We ran PBEsol on Si substituting for W at the coincidence interface of tetragonal WSi2(110) with Ti-terminated TiN(111) (one antisite atom per 0.71 nm², matched at 4:9 surface cells, rotated by 0.2°, TiN strained by 1.2% and 0.4%) (remark: the same calculation in r2SCAN missed its lab check; an idealized interface, with no sites tried inside the TiN; the conductor would break within itself first) and found that its Rice-Wang change in the work of separation per antisite atom (negative if embrittling) (antisite atom on the WSi2 fracture surface) is -0.72 eV.
When Mo substituting for Si at the coincidence interface of tetragonal MoSi2(110) with TiN(001) (one antisite atom per 1.06 nm², matched at 6:12 surface cells, rotated by 1.7°, TiN strained by 2.7% and -3.8%) is calculated with r2SCAN (remark: this method missed its lab check; an idealized interface, with no sites tried inside the TiN), the Rice-Wang change in the work of separation per antisite atom (negative if embrittling) (antisite atom on the MoSi2 fracture surface) is 1.15 eV and the change in the work of separation per area (antisite atom on the MoSi2 fracture surface) is 0.17 J/m².
When Al substituting for Ru at the Σ3 (111)[1$\bar{1}$0] symmetric tilt grain boundary in RuAl with the CsCl structure (0.62 nm² per antisite atom) is calculated with RPBE (remark: not checked against measurements; the fracture surfaces are metastable), the Rice-Wang change in the work of separation per antisite atom (negative if embrittling) (antisite atom at its most stable site on either fracture surface) is -1.74 eV.
We ran r2SCAN on cobalt on Si sites in the B20 CoSi(001) / Ti-terminated TiN(111) coincidence interface (antisite areal density 1/1.15 nm⁻², 6:15 coincidence-site supercell, twisted by 0°, with 1.5% and -2.4% strain on TiN) (remark: this method missed its lab check; an idealized interface, with no sites tried inside the TiN; the host has moments that may be an artifact; the interface was relaxed in a higher electronic state; the conductor would break within itself first) and found that its Rice-Wang change in the work of separation per antisite atom (negative if embrittling) (antisite atom on the TiN fracture surface) is 2.01 eV and its change in the work of separation per area (antisite atom on the TiN fracture surface) is 0.28 J/m².